We ran LAK on r2SCAN geometries on a Ga atom (bonded to 4 O; 3.24 Å from the defect) at interstitial H (charge -1; as a hydroxyl; nearest metals In at 2.6 Å, Zn at 2.6 Å, Ga at 3.0 Å, Ga at 3.0 Å and Ga at 3.1 Å) in amorphous InGaZnO4 of low density (5.24 g/cm³) (remark: such values missed their lab check; a learned potential made the glass; metals trap two of the electrons, and in HSE06 such forms are almost never as stable as charge +1) and found that its ⁷¹Ga C_Q is -21.3 MHz.